First-principles data

Crystal	Space group	System	Theory	Remark	Result
amorphous GaZnO_x (Ga/Zn = 1/5)	-	Zn atom (bonded to 3 O at 1.84 to 1.92 Å), defect-free quenched configuration #2	HSE06 on r2SCAN geometries	such values missed their lab check; a learned potential made the glass	⁶⁷Zn quadrupolar coupling constant C_Q 52.7 MHz
unsupported (100) nanosheet comprising 6 cationic layers of orthorhombic Pbcn-Hf0.5Zr0.5O2	-	indexed on a 4.9 × 5.7 × 5.2 Å cell, Hf and Zr in alternate planes, in-plane lattice relaxed, with areas as cut, bare	r2SCAN+rVV10	not checked against measurements	surface energy per unit area (mean of both faces) 2.19 J/m²; excess energy over the monoclinic bulk crystal (space group P21/c) 808.9 meV per cation; energy of the parent bulk crystal relative to the bulk monoclinic (P21/c) phase 131.9 meV per cation; magnitude of the vacuum potential step across the slab 0.00 eV
4H-SiC	No. 186	Zn substitutional on Si, 4H polytype, charge 0, spin 1, on the hexagonal site of Si, about Cs symmetry, nucleus: Si with 4 C at 1.87 to 1.90 Å, 3.71 Å from the atom with the most spin, mean of 2 alike	DFT-HSE06	rough, as it's sensitive to the k-mesh; the isotropic part lacks core polarization	eigenvalue of A(²⁹Si) closest to zero 10.1 MHz; median-magnitude eigenvalue of A(²⁹Si) 13.3 MHz; ²⁹Si A-tensor eigenvalue of greatest magnitude 13.9 MHz
the reaction Ti(N(CH3)2)2Cl2* + Al(CH3)3* → Ti(N(CH3)2)2Cl* + Al(CH3)3Cl* on Al-terminated Al3Ti(110)	-	-	optB88-vdW//rev-vdW-DF2	the same calculation in rev-vdW-DF2 missed its lab check; only an estimate, as no saddle converged	activation energy relative to the separately adsorbed reactants 0.69 eV
OH-terminated amorphous SiO2 (4.1 OH nm⁻²)	-	band of the bend of OH bonded to Hf and Si (one mode per cell) at the reacting site before the step O-H* + O-HfCl3* → (O)2HfCl2* + HCl (earlier: HfCl4 binds at O-H and loses Cl as HCl), 1.5 nm² supercell	r2SCAN+rVV10	such values missed their lab check in r2SCAN+rVV10; one small patch, and a learned potential made the glass	harmonic normal-mode frequency 1212 cm-1; harmonic wavenumber after deuteration (H → D) 930 cm-1
amorphous InZnO_x (In/Zn = 1/3)	-	O atom (bonded to 4 Zn at 1.91 to 2.14 Å), defect-free quenched configuration #4	HSE06 on r2SCAN geometries	such values missed their lab check; a learned potential made the glass	¹⁷O QCC (C_Q) 4.20 MHz
HfF4(100)	-	reaction Hf* + 4 F* + 4 Si(CH3)3(OCH3)(g) → Hf vacancy + Hf(OCH3)4(g) + 4 SiF(CH3)3(g) at a top Hf atom (originally bonded to 6 F), 1.52 nm² cell	RPBE//r2SCAN+rVV10	r2SCAN+rVV10 missed its lab check on which materials etch	energy of the overall reaction per atom removed 0.45 eV
wurtzite AlN	P63mc	interstitial Mn, charge +1, no free-carrier scattering, 1e20 defects/cm³, averaged over directions	PBEsol (partly with r2SCAN force constants) + T-matrix and Boltzmann transport	the same calculation in r2SCAN missed its lab check on dopants that give free carriers; the defect's scattering is probably a little low	thermal conductivity (lattice part, 200 K) 245 W/m-K; thermal conductivity (lattice part, 400 K) 128 W/m-K; thermal conductivity (lattice part, 600 K) 88.2 W/m-K
(Zn, Zr)-codoped w-Al0.75Sc0.25N with Zn on 2.08% and Zr on 2.08% of cation sites	-	cell and ions relaxed to zero stress, single Al34Sc12ZrZnN48 SQS cell	DFT-r2SCAN	not checked against measurements	cell length a 3.236 Å; lattice parameter c 5.029 Å
amorphous InGaO_x (In/Ga = 1/1)	-	In atom (with a share of the trapped electrons; neighbours O at 2.18, 2.22, 2.34, 2.35 and 2.51 Å; nearest metal Ga at 3.11 Å; 2.2 Å from the defect) at an O vacancy holding one H (charge -1; as H on metal; the missing O was bonded to 1 In and 2 Ga; nearest metals Ga at 1.9 Å, Ga at 2.0 Å, In at 2.2 Å, In at 3.1 Å and Ga at 3.2 Å)	DFT-r2SCAN	a learned potential made the glass; it may ionize in a larger cell; metals trap two of the electrons, and in HSE06 such forms are almost never as stable as charge +1	s-electron gain inside the atomic sphere vs. the same atom with no defect 0.15
Cl on the Ru site at the coincidence interface between RuAl(110) and Ti-terminated TiN(111)	-	solute coverage 1 atom per 1.64 nm², 13:21 coincidence cell, 11.3° rotation, TiN strained 1.7% and -1.2%	RPBE	not checked against measurements; an idealized interface, with no sites tried inside the TiN	solute segregation energy to the energetically preferred site from a substitutional site in bulk RuAl (negative if bound) -1.31 eV
N2 adsorbed on Ir(111) precovered with 3.9 NH per nm²	-	1.03 nm² cell	RPBE//rev-vdW-DF2	the same calculation in rev-vdW-DF2 missed its lab check on clean surfaces; the layer rearranges into a lower form than its reference; the search may have missed a lower arrangement of the layer	chemisorption or physisorption energy (negative if bound) -0.08 eV; adsorption energy relative to that on the clean surface (positive = destabilized) 0.09 eV